K2Te3 [Pnma], +2.4% shear strain between [010] and [001] by BLYP → hole conductivity effective mass (directional harmonic mean) 1.343 m0
In3GaSe3S [P3m1], -1.5% biaxial strain in the (0001) plane by PBE+D3(BJ) → hole conductivity effective mass (directional harmonic mean) 0.232 m0, total energy per atom referenced to zero strain 3.442 meV atom⁻¹, mean in-plane normal stress in the tension-positive convention -1.344 GPa
Zn2YNbO6 [Cc] by PBE (remark: doubtful) → hole conductivity effective mass (directional harmonic mean) 2.490 m0
sodium lanthanum titanium oxide (NaLaTi₂O₆) [P4/mmm] by PBEsol (remark: doubtful) → hole conductivity effective mass (directional harmonic mean) 1.395 m0
GeSi₁₁ [Pmm2], [010] axis strained uniaxially by +2% by GFN1-xTB (tight binding) → hole conductivity effective mass (directional harmonic mean) 0.298 m0, total energy per atom referenced to zero strain 3.231 meV atom⁻¹, applied uniaxial stress (σ > 0 for tension) 2.307 GPa
lutetium scandium tantalum oxide (LuScTa₂O₈) [I4̄] by LAK → hole conductivity effective mass (directional harmonic mean) 1.957 m0
SnSiO₄ [F4̄3m] by PBE (remark: doubtful) → hole conductivity effective mass (directional harmonic mean) 2.583 m0
scandium aluminum indium nitride (Sc₃Al₂InN₆) [Pmm2] by PBEsol → hole conductivity effective mass (directional harmonic mean) 0.458 m0
tin zinc sulfide (SnZnS₂) [R3m], same cell size and shape as SnZnSe₂ by GLLB-SC → hole conductivity effective mass (directional harmonic mean) 0.856 m0
lithium indium aluminum selenide (Li₂InAlSe₄) [I4̄] by PBE → hole conductivity effective mass (directional harmonic mean) 0.554 m0
CsLaNb2O7 [P4/mmm] by PBE (remark: doubtful) → hole conductivity effective mass (directional harmonic mean) 1.556 m0
yttrium scandium indium nitride (YSc₂In₂N₅) [Imm2], [100] axis strained uniaxially by +1% by PBE (remark: doubtful) → hole conductivity effective mass (directional harmonic mean) 0.572 m0
GeSi₅ [Pm] by GFN1-xTB (tight binding) (remark: doubtful: the gap is so narrow that the bands may be inverted) → hole conductivity effective mass (directional harmonic mean) 0.284 m0
delafossite CuInO₂ [R3̄m] by WC (remark: doubtful: the gap is so narrow that the bands may be inverted) → hole conductivity effective mass (directional harmonic mean) 2.586 m0
GeSi4C5 [P3m1] by optB88-vdW → hole conductivity effective mass (directional harmonic mean) 0.577 m0
ZrSi₂O₆ [C222], (100) in-plane biaxial strain of -1.5% by LDA (remark: doubtful) → hole conductivity effective mass (directional harmonic mean) 2.401 m0
TiSiC₂ [R3m] by PBE → hole conductivity effective mass (directional harmonic mean) 1.422 m0
tungsten molybdenum telluride (WMoTe₄) [P6̄m2] by PBE (remark: doubtful) → hole conductivity effective mass (directional harmonic mean) 0.539 m0
magnesium cadmium zinc oxide (Mg₂CdZn₂O₅) [R3m] by LDA → hole conductivity effective mass (directional harmonic mean) 0.538 m0
spinel CdIn₂O₄, (001) in-plane biaxial strain of +0.8% by AM05 (remark: doubtful) → hole conductivity effective mass (directional harmonic mean) 3.140 m0
HfSiO₄ [I4̄m2] by PBEsol (remark: doubtful) → hole conductivity effective mass (directional harmonic mean) 5.124 m0
Cu2AlGaO4 [Imm2], -0.5% biaxial strain in the (001) plane by LDA (remark: doubtful) → hole conductivity effective mass (directional harmonic mean) 2.269 m0
NaPO₃ [R3m], same cell size and shape as AgPO₃ by LDA → hole conductivity effective mass (directional harmonic mean) 2.056 m0
Ag5NS4Cl2 [Amm2] by PBE (remark: doubtful) → hole conductivity effective mass (directional harmonic mean) 1.391 m0